Computed values

Task: estimate the HSE06 hybrid DFT result for K2AlHF4 (#123).
Answer: formation enthalpy -2.75 eV per atom

Task: estimate the r2SCAN meta-GGA result for Li2BaPt (Pmmn).
Answer: ρ 6.17 g/cm3, energy relative to competing phases 17 meV atom⁻¹, cohesive energy E_c 3.20 eV per atom and Fermi-level density of states 0.26 per eV per atom

Task: estimate the r2SCAN meta-GGA result for ScAlB3 (#63).
Answer: incompressibility 189 GPa

Q: What does r2SCAN meta-GGA give for MnPd4Au3 (#139) (remark: the magnetic order is undecided)?
A: The maximum atomic magnetic moment μ_max is 4.24 μB, the net magnetization is 0.44 T, the absolute spin polarisation at the Fermi level is 1 % and the min(E_non-FM) − E_FM is 0.0 meV per magnetic atom.

Task: estimate the DD-r2SCANH with spin-orbit coupling result for Sr7Sn(BO3)6 (#148).
Answer: theoretical band gap E_g 7.63 eV

Task: estimate the ensemble Monte Carlo (on r2SCAN's valleys corrected by HSE06) result for Ca2CdP2 (#36).
Answer: electron drift velocity at 100 kV/cm 1.11 10⁷ cm/s

Task: estimate the DFT (PBEsol) result for MoO(PO4) (#9) (temperature: 300).
Answer: 4ph share of the total scattering rate of heat-carrying phonons in a PBEsol phonon BTE calculation at 300 K 23.2 % and PBEsol BTE phonon MFP at 50% thermal conductivity accumulation at 300 K 18.1 nm

Q: What does HSE06 hybrid DFT give for Li2Ti2O5 (Ccc2)?
A: The theoretical band gap E_g is 5.73 eV.

Q: What does r2SCAN+rVV10 give for TaI2Br2 (Immm)?
A: The largest principal value of the r2SCAN BTE lattice thermal conductivity tensor at 300 K is 3.85 W/(m K).

Q: What does phonons alone in PBEsol, at 300 K give for LaTh (#123)?
A: The electron MFP at 300 K is 2.0 nm.

Q: What does strained cells' levels (r2SCAN, without spin-orbit coupling) give for SrZrSe3 (Pnma)?
A: The DP constant for holes is 1.2 eV.

Task: estimate the Boltzmann equation in r2SCAN result for dolomite (calcium magnesium dicarbonate).
Answer: r2SCAN BTE coherent share of κ_lat at 300 K 5.05 %, ratio of maximum to minimum directional lattice thermal conductivity at 300 K from the Boltzmann transport equation with the r2SCAN functional 1.22, 300 K lattice thermal conductivity (LTC) in the lowest-κ direction from r2SCAN Boltzmann transport calculations 6.26 W/(m K), r2SCAN Boltzmann-equation mean phonon linewidth relative to frequency at 300 K 1.82 % and mean phonon thermal conductivity at 300 K calculated with the r2SCAN functional 7.18 W/(m K)
Experiment gives it a thermal conductivity of 5.5 W/(m K) (dolomite).

Q: What does Ziman's formula (on r2SCAN's electron-phonon coupling, with PBEsol's spin-orbit correction) give for LuZrN2 (#166)?
A: The (1/ρ)(dρ/dT) of the phonon-limited resistivity at 300 K in r2SCAN with any SOC correction is 0.458 % per K.

Task: estimate the r2SCAN meta-GGA result for the (20-1) Hf3ZrN surface (#6).
Answer: surface energy γ 2.17 J/m^2

Task: estimate the r2SCAN+rVV10, at 300 K with vibrations result for MgCd2ZnTe4 (I-4).
Answer: V(300 K) from r2SCAN with phonon contributions 32.75 A^3/atom

Task: estimate the HSE06 hybrid DFT result for BiTeI (P3m1).
Answer: theoretical band gap E_g 1.72 eV
In the lab, it shows an optical gap of 0.39 eV (295 K, absorption).